Computed values

At the PBEsol ΔSCF on r2SCAN+rVV10 geometries level, a C atom (in C4H11NSi; bonded to 3 H and N) of the adsorbed product of the step O-SiMe2(NMe2)* + H → O-SiMe2(NMeCH2)* + H2 (earlier: SiMe2(NMe2)2 binds at O-H and loses NMe2 as HNMe2) on SiO2(101) (α-cristobalite, single SiOH: 4.9 nm⁻²) (θ = 0.61 nm⁻²) (remark: not checked against measurements; the product may have lower forms) shows a carbon 1s core-level shift (CLS) vs. the C atom with 3 H and one N as nearest neighbours in the free SiMe2(NMe2)2 molecule of 0.24 eV.

At the r2SCAN ΔSCF on r2SCAN+rVV10 geometries level, a C atom (in C7H9Ru; bonded to 3 H and C) of the adsorbed product of the step Ru(EtCp)2 → Ru(EtCp)* + EtCp* on Ru(0001)-(2×2) with 0.25 ML of O in hcp sites (θ = 0.99 nm⁻²) (remark: not checked against measurements; the product may have lower forms) shows a core-level C 1s binding-energy shift (relative to C bonded to 3 H and C in gaseous Ru(EtCp)2, after adding the adsorbate-free surface's work function) of -0.13 eV, an initial-state part of the C 1s shift (relative to C bonded to 3 H and C in gaseous Ru(EtCp)2, after adding the adsorbate-free surface's work function) of 1.61 eV and a final-state (screening) part of the C 1s shift (relative to C bonded to 3 H and C in gaseous Ru(EtCp)2, after adding the adsorbate-free surface's work function) of -1.74 eV.

At the PBEsol ΔSCF on r2SCAN+rVV10 geometries level, a C atom (bonded to 2 H, N and C) of intact adsorbed BuNH2 on hydroxylated m-HfO2(-111) with terminal and bridging OH coverages of 2.3 and 2.3 nm⁻² (θ = 0.76 nm⁻²) (remark: not checked against measurements) shows a core-level C 1s binding-energy shift (relative to C bonded to 2 H, N and C in gaseous BuNH2) of -0.29 eV.